rVV10 predicts that Rn (No. 229) has a cell volume per atom of 60 A^3/atom.
vdW-DF-cx predicts that TaAg5 (No. 189) has a density of electronic states g(E) within roughly 0.2 eV on either side of the Fermi level of 0.429 states/eV per atom.
BEEF-vdW gives NpPd2Ge2 (No. 139) a net magnetic moment μ of 0.8 μB per atom.
r2SCAN+D3(BJ) gives C4H8N10O8 (P-1) (+3% biaxial strain in the (001) plane) (remark: doubtful) a hole effective mass (harmonic mean over directions) of 6.518 m_0.
MACE-MPA-0 (machine-learned potential) gives Mn2Co3Ga (P-3m1) a G_VRH of 96.21 GPa, an aggregate Young's modulus Y (VRH) of 243.2 GPa, a C11 of 336.9 GPa, a C12 of 107.0 GPa, a C13 of 75.42 GPa and a C33 of 356.0 GPa.
PBEsol gives MnFe4Al3 (No. 123) (under uniaxial strain of +2% in the [001] direction) a lattice parameter a of 2.786 angstrom, a cell parameter along the c axis of 11.62 angstrom, a density of 6.616 g/cc, a nearest-neighbor distance averaged over all atoms of 2.426 angstrom, a minimum first-shell distance around Fe of 2.388 angstrom and a d_max from Fe to its first coordination shell of 2.996 angstrom.
HSE06 gives Pt3ZnSb2 (No. 63) a density of electronic states g(E) within roughly 0.4 eV on either side of the Fermi level of 0.321 states/eV per atom.
r2SCAN predicts that Ta5Mn4Ir (No. 123) (uniaxial ε_[110] = +2.4%, ε⊥ = 0) has a nearest-neighbor distance averaged over all atoms of 2.639 angstrom, a minimum first-shell distance around Ir of 2.783 angstrom and a d_max from Ir to its first coordination shell of 3.250 angstrom.
PBEsol gives ordered Mg0.5Hg0.25Cd0.25Se (No. 156) (remark: without LO-TO splitting) a maximum zone-center phonon frequency (no LO-TO splitting) of 300 cm^-1.
r2SCAN0 predicts that C5H4N2O3Se2 (No. 2) (cell parameters taken from C5H4N2O3S2) has a computed Eg of 3.8 eV.
r2SCAN predicts that Rb2NbBr6 (No. 12) has a density of electronic states g(E) within roughly 0.2 eV on either side of the Fermi level of 1.120 states/eV per atom.
LAK gives WMo2O8 (P-3m1) a density of electronic states g(E) within roughly 0.4 eV on either side of the Fermi level of 0.276 states/eV per atom.
HSE06 predicts that Ta4V3 (No. 191) has a frequency of the lowest Γ-point optical mode (negative values denote imaginary frequencies) of 105.4 cm^-1.
rVV10 gives C16H10ZnN4O2 (P-1) (at 1 GPa) a cell volume per atom of 9 A^3/atom.
r2SCAN+D3(BJ) predicts that tetragonal bismuth oxybromide (No. 129) (-3% (001) biaxial strain) (remark: doubtful: two programs disagree under rev-vdW-DF2) has a conduction-band effective mass of 0.37 m_0.
PET-MAD-S 1.6 (machine-learned potential) predicts that Cu2Si2PBi3 (No. 5) has a G_VRH of 14.78 GPa, an aggregate Young's modulus Y (VRH) of 40.62 GPa, a VRH Poisson's ratio of 0.374, a polycrystalline longitudinal sound velocity of 3.259 km/s, a S-wave velocity of the polycrystalline material of 1.461 km/s and a ΘD (elastic) of 167.3 K.
PBEsol gives Mn2CoSi3 (Cmmm) (+1.5% uniaxial strain along [100]) (remark: doubtful) a strain energy Es of 2.344 meV atom⁻¹.
r2SCAN predicts that Ir5Co2SiGe3 (P3m1) has a density of electronic states g(E) within roughly 0.4 eV on either side of the Fermi level of 0.637 states/eV per atom.
B1WC predicts that CsKZnPb (No. 40) has a computed lowest direct bandgap of 1.157 eV.
PBE0-1/3 predicts that K4Ag3AuZr2S8 (No. 5) (under uniaxial strain of +0.8% in the [001] direction) has a computed Eg of 3.9 eV.
r2SCAN+rVV10 gives C10H18Br2N4S2Sn (No. 2) (under uniaxial strain of +1.2% in the [010] direction) (remark: doubtful: the cells may differ in a second way, such as a distortion that only some of them made, so their differences needn't come from the stated change) a computed Eg of 3.8 eV.
GFN1-xTB (tight binding) gives B2PAs (No. 156) (+2.4% (0001) biaxial strain, out-of-plane dimension fixed) a strain energy Es of 18.02 meV atom⁻¹ and a ⟨σ∥⟩ (tension positive) of 9.087 GPa.
PBEsol gives Ba2Ir2Al7In (P2/m) (remark: doubtful) a density of electronic states g(E) within roughly 0.4 eV on either side of the Fermi level of 0.335 states/eV per atom.
PBEsol gives Pd2Ga (No. 140) a bulk modulus B0 of 166 GPa.
PBEsol gives Cd2PtSSe2 (No. 164) (remark: without LO-TO splitting) a maximum zone-center phonon frequency (no LO-TO splitting) of 186 cm^-1.
PET-MAD-S 1.6 (machine-learned potential) gives ordered Cd0.5Hg0.5S0.75Se0.25 (No. 6) a G_VRH of 13.51 GPa, an aggregate Young's modulus Y (VRH) of 37.44 GPa, a VRH Poisson's ratio of 0.385, a polycrystalline longitudinal sound velocity of 3.405 km/s, a S-wave velocity of the polycrystalline material of 1.470 km/s and a ΘD (elastic) of 165.7 K.
r2SCAN+rVV10+SOC predicts that ordered Hf0.25Zr0.25Ti1.5Mn (No. 139) (remark: doubtful: the average over energy may be far from the value at the Fermi level itself, and can even change the other way) has a density of electronic states g(E) within roughly 0.4 eV on either side of the Fermi level of 1.106 states/eV per atom.
HSE06 gives Ca2AlTaO6 (No. 225) a conduction-band effective mass of 0.75 m_0.
LDA gives ordered HfSi0.5Ge0.5O4 (No. 119) (remark: doubtful: it includes the strain energy of another functional's geometry) a formation energy of -3.3 eV per atom.
HSE12s predicts that La2ZnPtO6 (No. 12) has a computed lowest direct bandgap of 3.782 eV.
LDA predicts that NiAgCu2 (No. 10) has a cell volume per atom of 12 A^3/atom.
LDA predicts that ordered Ca3Sn0.5Si0.5O (No. 123) (ordered P4/mmm structure with 33% unlike-atom pairs) (remark: doubtful: it includes the strain energy of another functional's geometry) has a relative energy E_rel (reference: Fm-3m ordering) of -3.373 meV atom⁻¹.